* amorphous InGaZnO4 (cooled at 270 K/ps), O atom (bonded to 3 In and 1 Ga; 3.69 Å from the defect) at an O vacancy holding one H (charge +1; as H on metal; the missing O was bonded to 1 In and 2 Zn; nearest metals Zn at 1.8 Å, In at 2.2 Å, Zn at 2.3 Å, In at 2.8 Å and Ga at 3.1 Å): LAK on r²SCAN geometries (remark: such values missed their lab check; a learned potential made the glass; includes a lasting rearrangement of the glass) ¹⁷O quadrupolar coupling constant C_Q 1.94 MHz